Simulation summary

At the harmonic transition-state theory on r²SCAN+rVV10//rev-vdW-DF2 level, the dissociation of adsorbed RhCl$_{2}$ into adsorbed RhCl and Cl on Rh(211) (remark: the same calculation in rev-vdW-DF2 missed its lab check on barriers; the slab's lower magnetic state isn't used) shows a log10(k$_{f}$/s⁻¹) at 200 °C of 11.1, a log10(k$_{f}$/s⁻¹) at 300 °C of 11.4, a log10(k$_{f}$/s⁻¹) at 400 °C of 11.5 and a log10 of the backward rate constant in site⁻¹ s⁻¹ at 300 °C and unit coverages of 8.3.
According to PBE0-D3(BJ)//ωB97X-D3(BJ), the gas-phase dissociative electron attachment e⁻ + ZnEt(OSiH3) → ZnEt⁻ + SiH3O (remark: not checked against measurements) has a minimum energy thermochemically required for the reaction at 0 K of 3.72 eV.
According to rev-vdW-DF2, the band of the Si-N stretch of NH2 bonded to Si (mixed with the motion of the slab's own bonds; one mode per cell) at the reacting site before the step Mo(CO)6 → Mo(CO)5* + CO on (0001)-oriented β-Si$_{3}$N$_{4}$ with 6.0 NH$_{2}$ and 6.0 NH surface species per nm² (1.5 nm² surface cell) (remark: not checked against measurements) has an infrared band strength per cell for out-of-plane polarisation of 17 km/mol.
At the r²SCAN+rVV10 level, Cu on Mo(110) in pseudomorphic registry (3 monolayers) shows a work function (WF) of 4.58 eV, a minimum interatomic distance between the first monolayer and substrate Mo of 2.59 Å, a Bader charge per atom in the first layer of -0.16 e, an abs(μ$_{spin}$) per atom (Hirshfeld, top layer) of 0.00 Bohr magnetons and a d-band center (ε$_{d}$) of the topmost layer relative to E$_{F}$ of -2.22 eV.
At the r²SCAN on r²SCAN+rVV10 geometries level, a surface F atom (bonded to 2 In; 0.3 Å below the surface's top heavy atom; one of 3 alike) of fluorinated bixbyite In2O3(111), with 3.4 bridging F per nm² shows a Q$_{Bader}$ of F (ground state) of -0.78 e and a net Bader charge of the core-ionized fluorine atom, core-hole charge included of -0.04 e.
At the HSE06 on r²SCAN+rVV10 geometries level, B-doped rocksalt Ga$_{0.75}$Sc$_{0.25}$N with 2.08% of the cation sites substituted (zero pressure, one Ga$_{35}$Sc$_{12}$BN$_{48}$ SQS) (remark: not checked against measurements) shows an E$_{VBM}$ − E$_{VBM}$(wurtzite), aligned at the anions of 0.53 eV and a ΔCBM vs. wurtzite, anion alignment of -0.34 eV.
According to ωB97M-V/SMD//B3LYP-D4, the aqueous cleavage of the Si-Si bond of SiH2(OH)-SiH(SiH3)2 (a cluster model of silicon) by F⁻ (3 further explicit waters, etchant at 1 mol/L, associative path) (remark: this method missed its lab check) has a gas-phase electronic contribution to ΔG‡ at 25 °C of -109.1 kJ/mol, a continuum solvation contribution to ΔG‡ at 25 °C of 72.0 kJ/mol, a zero-point energy contribution to the Gibbs free energy of activation at 25 °C of 13.5 kJ/mol, a thermal enthalpy term in the activation free energy at 25 °C of -3.5 kJ/mol and a −TΔ‡S (25 °C) of 62.9 kJ/mol.
At the r²SCAN+rVV10 level, (0001)-oriented WZ Al$_{0.67}$Sc$_{0.33}$N between two shorted SrNbO$_{3}$(001) electrodes terminated by NbO$_{2}$ planes (8 cation planes thick, ordered alloy with zigzag chains of the rarer cation, cubic perovskite SrNbO3 strained to fit the film, abrupt single-domain model, polarity named as it started, at the interface that the polarization points toward) (remark: not checked against measurements; the film didn't stay uniform, so its phase and any polarization are only the starting ones) shows a d(outermost film cations–first electrode plane) of 2.06 Å, a rumpling of the electrode's first atomic plane of 0.30 Å, a net Bader charge on the half of the electrode adjacent to the interface of -3.21 e/nm², an average Bader charge of the film's outermost N atoms of -2.22 e and a largest outward offset of the film's N from its terminal cation layer of -0.15 Å.
At the transition-state theory on optB88-vdW//r²SCAN+rVV10 level, tricarbonyl(2,3-dimethylbutadiene)ruthenium adsorbed on a-Al$_{2}$O$_{3}$ with an OH site density of 7.2 sites/nm² (at a gas pressure of 10 Pa, in a 1.11 nm² simulation cell) (remark: not checked against measurements; one patch of a glass that a learned potential made; the slab has a lower form) shows a common logarithm of the fraction of sites occupied by the intact molecule at equilibrium at 250 °C, disregarding reactions of -4.2.
At the r²SCAN+rVV10 level, the reaction Si-N + HF → Si-F + H-N of one molecule with one Si-N bond in silicon-rich hydrogenated amorphous silicon nitride (SiN:H) with 13% H (modelled as Si52N56H16) (at one 1.79 Å bond picked for a low product, with the attacked Si bonded to 3 N and 1 Si, and the leaving N to 3 Si at angles of 111° and 128° to the bond) (remark: barely checked against measurements; the glass is a bond-switching model; probably about 0.2 eV too low, to judge by coupled cluster on molecules; the highest of 2 saddles) shows a transition-state energy relative to the gas-phase molecule and pristine glass of 0.10 eV and an E$_{a}$ (from the molecule's lowest state next to the bond) of 0.40 eV.
According to DFT-PBEsol, the Σ57 (774)[1-10] symmetric tilt grain boundary in bcc Nb (remark: not checked against measurements; the work of separation may be too high) has a work of separation into two free surfaces of 3.91 J m-2.
At the HSE06-D3(BJ)//r²SCAN+rVV10 level, the reaction GaCl2* + F* → Ga vacancy + GaFCl2(g) at a top Ga atom (originally bonded to 5 F) on GaF$_{3}$(01-12) surface at its five-coordinated site (2.01 nm² supercell) (remark: not checked against measurements; a state may be metastable) shows an E$_{des}$ of the etch product of 3.25 eV.
At the HSE06 on r²SCAN geometries level, an In atom (bonded to 6 O; 3.45 Å from the defect) at interstitial H (charge -1; as H on metal; nearest metals Ga at 1.5 Å, Ga at 2.8 Å, Ga at 3.1 Å, Ga at 3.3 Å and In at 3.4 Å) in amorphous indium gallium oxide with an atomic In:Ga ratio of 1:5 (remark: such values missed their lab check, which had only other elements; a learned potential made the glass; usually not the lowest form at this charge) shows a ¹¹⁵In NQCC (C_Q) of -226 MHz.
According to rev-vdW-DF2 on r²SCAN+rVV10 geometries, one CO2 molecule in P2O5-SiO2 glass with an atomic ratio Si:P of 8:1 (model composition Si$_{32}$P$_{4}$O$_{74}$) (most stable site in a single supercell, center 2.64 Å from the nearest unperturbed host atom, shortest guest–host distance d(C–O) = 2.68 Å) (remark: not checked against measurements; the glass is a bond-switching model) has a binding energy of the dissolved species in the host (free gas as zero, negative if bound) of -0.34 eV.
At the detailed balance with unit sticking on rev-vdW-DF2 level, CoCl$_{2}$/CoSi(100) with mixed Co/Si termination (remark: this method missed its lab check on binding energies) shows a log10 k$_{des}$(200 °C) in s⁻¹ of -23.7, a log10 k$_{des}$(300 °C) in s⁻¹ of -16.4 and a log10 k$_{des}$(400 °C) in s⁻¹ of -11.4.
According to r²SCAN+rVV10, the reaction Si-Si + H2 → Si-H + H-Si of one molecule with one Si-Si bond in non-crystalline SiC hydrogenated to 42 at.% H (cell formula Si$_{40}$C$_{44}$H$_{60}$) (at one 2.4 Å bond selected for low transition-state energy, attacked Si coordinated by 3 C and 1 Si, leaving Si by 3 C and 1 Si, its other bonds at 96°, 101° and 118° to the breaking bond) (remark: the glass is a bond-switching model) has a change in zero-point energy on forming the prereaction complex from the gas-phase molecule and the empty glass of 0.04 eV and a zero-point contribution to the energy of reaction (referenced to the isolated molecule and pristine glass) of 0.23 eV.